First-principles data

crystal	symmetry	case	method	remark	result
TiB2	P6/mmm	dissolved Si, rich limits set by the pure elements or spontaneous vacancies, ignoring other compounds	r²SCAN	not checked against measurements; may not be converged with the cell's size; this route is in doubt	Ti-rich equilibrium activation enthalpy of interstitial diffusion, with its most stable site as the zero of energy 10.22 eV; B-rich equilibrium activation enthalpy of interstitial diffusion, with its most stable site as the zero of energy 8.71 eV
Ta2N	P-31m	dissolved Si, rich limits set by the pure elements or spontaneous vacancies, ignoring other compounds	optB86b-vdW on r2SCAN geometries	not checked against measurements	Ta-rich equilibrium activation enthalpy of interstitial diffusion, with its most stable site as the zero of energy 4.06 eV; N-rich equilibrium activation enthalpy of interstitial diffusion, with its most stable site as the zero of energy 4.85 eV
TiSi2	Fddd	dissolved Sn, rich limits set by the pure elements or spontaneous vacancies, ignoring other compounds	RPBE on r2SCAN geometries	not checked against measurements	Ti-rich equilibrium activation enthalpy of interstitial diffusion, with its most stable site as the zero of energy 4.58 eV; Si-rich equilibrium activation enthalpy of interstitial diffusion, with its most stable site as the zero of energy 3.81 eV
Mo2C	Pbcn	dissolved Al, rich limits set by the pure elements or spontaneous vacancies, ignoring other compounds	RPBE on r2SCAN geometries	not checked against measurements	Mo-rich equilibrium activation enthalpy of interstitial diffusion, with its most stable site as the zero of energy 4.97 eV; C-rich equilibrium activation enthalpy of interstitial diffusion, with its most stable site as the zero of energy 5.25 eV
TiC	Fm-3m	dissolved Pt, rich limits set by the pure elements or spontaneous vacancies, ignoring other compounds	r²SCAN	not checked against measurements	Ti-rich equilibrium activation enthalpy of interstitial diffusion, with its most stable site as the zero of energy 6.43 eV; C-rich equilibrium activation enthalpy of interstitial diffusion, with its most stable site as the zero of energy 7.23 eV
MoN	Pnma	dissolved Ni, rich limits set by the pure elements or spontaneous vacancies, ignoring other compounds	RPBE on r2SCAN geometries	not checked against measurements; the perfect host can distort, which makes this less sure; this route is in doubt	Mo-rich equilibrium activation enthalpy of interstitial diffusion, with its most stable site as the zero of energy 4.96 eV; N-rich equilibrium activation enthalpy of interstitial diffusion, with its most stable site as the zero of energy 5.40 eV
Ta	Im-3m	dissolved Ni	r²SCAN	this method missed its lab check	activation energy for interstitial diffusion at equilibrium, referenced to the most stable site 2.38 eV
WSi2	I4/mmm	dissolved Al, rich limits set by the pure elements or spontaneous vacancies, ignoring other compounds	r²SCAN	not checked against measurements; may not be converged with the cell's size; this route is in doubt	W-rich equilibrium activation enthalpy of interstitial diffusion, with its most stable site as the zero of energy 7.44 eV; Si-rich equilibrium activation enthalpy of interstitial diffusion, with its most stable site as the zero of energy 6.97 eV
ZrC	Fm-3m	dissolved Cu, rich limits set by the pure elements or spontaneous vacancies, ignoring other compounds	optB86b-vdW on r2SCAN geometries	not checked against measurements	Zr-rich equilibrium activation enthalpy of interstitial diffusion, with its most stable site as the zero of energy 4.56 eV; C-rich equilibrium activation enthalpy of interstitial diffusion, with its most stable site as the zero of energy 3.37 eV
HfN	Fm-3m	dissolved Co, rich limits set by the pure elements or spontaneous vacancies, ignoring other compounds	r²SCAN	not checked against measurements	Hf-rich equilibrium activation enthalpy of interstitial diffusion, with its most stable site as the zero of energy 5.07 eV; N-rich equilibrium activation enthalpy of interstitial diffusion, with its most stable site as the zero of energy 5.59 eV
Ta4N3	I4/mmm	dissolved Al, an ordered alloy, rich limits set by the pure elements or spontaneous vacancies, ignoring other compounds	RPBE on r2SCAN geometries	not checked against measurements	Ta-rich equilibrium activation enthalpy of interstitial diffusion, with its most stable site as the zero of energy 8.07 eV; N-rich equilibrium activation enthalpy of interstitial diffusion, with its most stable site as the zero of energy 8.16 eV
NbC	Fm-3m	dissolved Cu, rich limits set by the pure elements or spontaneous vacancies, ignoring other compounds	optB86b-vdW on r2SCAN geometries	not checked against measurements; this route is in doubt	Nb-rich equilibrium activation enthalpy of interstitial diffusion, with its most stable site as the zero of energy 5.55 eV; C-rich equilibrium activation enthalpy of interstitial diffusion, with its most stable site as the zero of energy 5.43 eV